Calculated properties

Crystal; Symmetry; Case; Functional; Remark; Result
MnAl12; Im-3; at 20 GPa; PET-OMAD-S (machine-learned potential); -; volume 13 Å^3/atom
S3 Se3 Sn2 Ti1; R3, No. 146; -; vdW-DF2; doubtful: it includes the strain energy of another functional's geometry; ΔE_f -0.5 eV atom⁻¹
Mo3 Ta4; C2/m, No. 12; (001)-plane biaxial strain: +1%; DFT-r2SCAN; -; "cell parameter a 10.44 Å; cell parameter along the b axis 3.257 Å; c 7.103 Å; ρ_calc 14.03 g cm⁻³; avg. NN distance r_NN 2.760 Å; shortest Mo–X distance (X in the first shell) 2.753 Å"
Mg1 S7 Zn6; R3m, No. 160; -; DFT-PBEsol; -; electron band mass 0.18 m_e
Al2 In2 Se3 Te1; Pm, No. 6; -; HSE06+D3(BJ); -; calculated min. direct gap 1.550 eV
Ag1 Au1 Ce2 Si2; P3m1, No. 156; uniaxial ε_[1-100] = -4.5%, ε_⊥ = 0; DFT-PBEsol; -; magnetization M 0.3 μB/atom
NiSi2; Fm-3m; +1.5% biaxial strain in the (001) plane, other dimensions held; DFT-PBEsol; without LO-TO splitting; highest-frequency Γ mode without LO–TO splitting 322 1/cm
Ca1 Mn2 O3; Cmmm, No. 65; -; MACE-MPA-0 (machine-learned potential); -; volume 14 Å^3/atom
B2 C2 La3 N2; C2/m, No. 12; -; WC; -; D(E) averaged from about 0.2 eV below to about 0.2 eV above E_F 0.226 states/eV per atom
Ge4 Mn1 Se5; I4, No. 79; -; N12; not the ground state; "hole eff. mass (directional harmonic avg.) 0.381 m_e; C11 106.9 GPa; C12 11.22 GPa; C13 1.42 GPa; C33 63.01 GPa; C44 -110.2 GPa"
Mn1 Pd8; I4/mmm, No. 139; -; DFT-r2SCAN; -; "C13 150.0 GPa; C33 219.0 GPa; C44 92.11 GPa; largest on-site spin moment 4.264 μ_B; Poisson's ratio ν_H in the Hill approximation 0.339; aggregate compressional wave velocity V_P 4.793 km s⁻¹"
Pb1 S2 Se2 W1; P3m1, No. 156; -; SCAN; doubtful: it includes the strain energy of another functional's geometry; ΔE_f 0.0 eV atom⁻¹